Calculated properties

Task: estimate the r2SCAN result for Y2Fe12Co5 (space group #166).
Answer: magnetic moment 2.08 μB/atom

Task: estimate the r2SCAN result for LiCuRuF6 (space group #7).
Answer: magnetic moment 0.22 μB/atom

Q: What does r²SCAN+U give for Na3NiO3 (space group #2)?
A: The magnetic moment is 0.00 μB/atom.

Task: estimate the r2SCAN result for Rb3Na2MgF9 (space group #164).
Answer: magnetic moment 0.13 μB/atom

Task: estimate the r2SCAN result for CuHfTiS4 (space group #74).
Answer: magnetic moment 0.01 μB/atom

Task: estimate the r²SCAN+rVV10 result for C9H8CuN4O3 (space group #2).
Answer: magnetic moment 0.04 μB/atom

Task: estimate the r²SCAN+rVV10 result for CrV2Te6 (space group C2/m).
Answer: magnetic moment 0.58 μB/atom

Q: What does r2SCAN give for NpPS4 (space group #142)?
A: The magnetic moment is 0.00 μB/atom.

Task: estimate the r²SCAN+rVV10 result for Ba6Pd2Au (space group #12).
Answer: magnetic moment 0.07 μB/atom

Q: What does r2SCAN give for Ni3IrGa4 (space group I4/mmm)?
A: The magnetic moment is 0.05 μB/atom.

Q: What does r2SCAN give for CrFe2Zn (space group #65)?
A: The magnetic moment is 1.15 μB/atom.

Q: What does r2SCAN give for Ra3Pa2O7 (space group #139)?
A: The magnetic moment is 0.00 μB/atom.

Q: What does r2SCAN give for ZrTi2PdO (space group I4/mcm)?
A: The magnetic moment is 0.00 μB/atom.

Q: What does r2SCAN give for Sc2Co2Cu (space group P4/mbm)?
A: The magnetic moment is 0.31 μB/atom.

Q: What does r2SCAN give for Sc3Co7Al2 (space group #166)?
A: The magnetic moment is 0.00 μB/atom.

Q: What does r²SCAN+U give for Na2Ni5O10 (space group #2)?
A: The magnetic moment is 0.00 μB/atom.

Q: What does r2SCAN give for Fe4Ni15Ru (space group P4/mmm)?
A: The magnetic moment is 1.28 μB/atom.

Q: What does r²SCAN+U give for BaLaBiCuO5 (space group #99)?
A: The magnetic moment is 0.00 μB/atom.

Task: estimate the r2SCAN result for La2FeCoGe4 (space group Amm2).
Answer: magnetic moment 0.00 μB/atom

Task: estimate the r²SCAN+rVV10 result for MnPSe3 (space group #12).
Answer: magnetic moment 0.00 μB/atom

Task: estimate the r2SCAN result for Mg2Al3MoS8 (space group #166).
Answer: magnetic moment 0.00 μB/atom

Q: What does r2SCAN give for Y5Co2Pd (space group I4/mcm)?
A: The magnetic moment is 0.00 μB/atom.

Task: estimate the r²SCAN+rVV10 result for Li3CePa2Te6 (space group C2/m).
Answer: magnetic moment 0.41 μB/atom

Q: What does r²SCAN+U give for Ba3Ce2O6 (space group C2/m)?
A: The magnetic moment is 0.00 μB/atom.

Task: estimate the r²SCAN+U result for CaNi(SO4)2 (space group #12).
Answer: magnetic moment 0.00 μB/atom

Task: estimate the r2SCAN result for AmTaF7 (space group #11).
Answer: magnetic moment 0.78 μB/atom

Q: What does r²SCAN+U+rVV10 give for Tl2MoI4Cl2 (space group #2)?
A: The magnetic moment is 0.00 μB/atom.

Task: estimate the r²SCAN+rVV10 result for mackinawite (FeS) (space group P4/nmm).
Answer: magnetic moment 0.00 μB/atom

Q: What does r²SCAN+U+rVV10 give for Mn4(C2O4)(PO4)2·2H2O (space group #14)?
A: The magnetic moment is 0.00 μB/atom.

Task: estimate the r2SCAN result for La2MnAu3Ge4 (space group P-4m2).
Answer: magnetic moment 0.42 μB/atom

Task: estimate the r2SCAN result for Rb2Cu2US4 (space group C2/m).
Answer: magnetic moment 0.00 μB/atom

Task: estimate the r²SCAN+U result for Na4FeO4 (space group #2).
Answer: magnetic moment 0.00 μB/atom